Q: What does PBEsol give for interstitial Sb diffusion in cubic boron nitride (path: the lowest for long-range travel, charge -1) (remark: a rival form or path lies close; not checked against measurements)?
A: The migration volume (positive if pressure raises the barrier) is 5.3 Å³, the slope of the migration barrier with tensile biaxial strain in the (001) plane (minimum over orientations) is -409 meV/%, the slope of the migration barrier with tensile biaxial strain in the (001) plane (maximum over orientations) is 26 meV/%, the slope of the migration barrier with tensile strain under uniaxial stress along [110] (minimum over orientations) is -238 meV/% and the slope of the migration barrier with tensile strain under uniaxial stress along [110] (maximum over orientations) is 115 meV/%.

Task: estimate the HSE06 result for Ru migration by the interstitial mechanism in ZrSiO4 (space group I41/amd) (path: the lowest for long-range travel, charge +1) (remark: a change of spin could lower the barrier; a rival form or path lies close; not checked against measurements).
Answer: migration volume (positive if pressure raises the barrier) 2.3 Å³

Q: What does HSE06 give for interstitial Al diffusion in C-type yttrium sesquioxide (path: the lowest for long-range travel, charge +1) (remark: a rival form or path lies close; not checked against measurements)?
A: The migration volume (positive if pressure raises the barrier) is 6.3 Å³, the slope of the migration barrier with tensile biaxial strain in the (001) plane (minimum over orientations) is -99 meV/%, the slope of the migration barrier with tensile biaxial strain in the (001) plane (maximum over orientations) is 18 meV/%, the slope of the migration barrier with tensile strain under uniaxial stress along [110] (minimum over orientations) is -126 meV/% and the slope of the migration barrier with tensile strain under uniaxial stress along [110] (maximum over orientations) is 47 meV/%.

Task: estimate the HSE06 result for interstitial Ag diffusion in m-zirconium(IV) oxide (path: the lowest for long-range travel, charge +2) (remark: a rival form or path lies close; not checked against measurements).
Answer: migration volume (positive if pressure raises the barrier) 11.9 Å³

Q: What does HSE06 give for interstitial Ga diffusion in rhombohedral perovskite lanthanum aluminium oxide (path: the lowest for long-range travel, charge +1) (remark: rough, as the host's stress is far from linear; a rival form or path lies close; not checked against measurements)?
A: The migration volume (positive if pressure raises the barrier) is 4.9 Å³, the slope of the migration barrier with tensile biaxial strain in the (001) plane is -163 meV/%, the slope of the migration barrier with tensile strain under uniaxial stress along [100] (minimum over orientations) is -106 meV/% and the slope of the migration barrier with tensile strain under uniaxial stress along [100] (maximum over orientations) is 59 meV/%.

Task: estimate the r2SCAN result for interstitial Sb diffusion in 3C-gallium monophosphide (path: the lowest for long-range travel, charge +1) (remark: a rival form or path lies close; not checked against measurements).
Answer: migration volume (positive if pressure raises the barrier) -3.6 Å³, slope of the migration barrier with tensile biaxial strain in the (001) plane (minimum over orientations) 13 meV/%, slope of the migration barrier with tensile biaxial strain in the (001) plane (maximum over orientations) 27 meV/%, slope of the migration barrier with tensile strain under uniaxial stress along [110] (minimum over orientations) -76 meV/% and slope of the migration barrier with tensile strain under uniaxial stress along [110] (maximum over orientations) 89 meV/%

Task: estimate the PBEsol result for interstitial Au diffusion in cubic indium monophosphide (space group F-43m, #216) (path: the lowest for long-range travel, charge +1) (remark: a rival form or path lies close; the same calculation in r2SCAN missed its lab check).
Answer: migration volume (positive if pressure raises the barrier) -2.5 Å³, slope of the migration barrier with tensile biaxial strain in the (001) plane (minimum over orientations) 6 meV/%, slope of the migration barrier with tensile biaxial strain in the (001) plane (maximum over orientations) 11 meV/%, slope of the migration barrier with tensile strain under uniaxial stress along [110] (minimum over orientations) -15 meV/% and slope of the migration barrier with tensile strain under uniaxial stress along [110] (maximum over orientations) 21 meV/%

Task: estimate the HSE06 result for N migration by the interstitial mechanism in zinc-blende GaAs (space group F-43m) (path: the lowest for long-range travel, charge -1) (remark: the same calculation in r2SCAN missed its lab check).
Answer: migration volume (positive if pressure raises the barrier) 3.5 Å³, slope of the migration barrier with tensile biaxial strain in the (001) plane (minimum over orientations) -35 meV/%, slope of the migration barrier with tensile biaxial strain in the (001) plane (maximum over orientations) 16 meV/%, slope of the migration barrier with tensile strain under uniaxial stress along [110] (minimum over orientations) -34 meV/% and slope of the migration barrier with tensile strain under uniaxial stress along [110] (maximum over orientations) 49 meV/%

Task: estimate the HSE06 result for interstitial S diffusion in cassiterite (tin(IV) oxide) (path: the lowest for long-range travel along one line, charge +2) (remark: a rival form or path lies close; not checked against measurements).
Answer: migration volume (positive if pressure raises the barrier) -3.7 Å³, slope of the migration barrier with tensile biaxial strain in the (001) plane -24 meV/%, slope of the migration barrier with tensile strain under uniaxial stress along [100] (minimum over orientations) -50 meV/% and slope of the migration barrier with tensile strain under uniaxial stress along [100] (maximum over orientations) 40 meV/%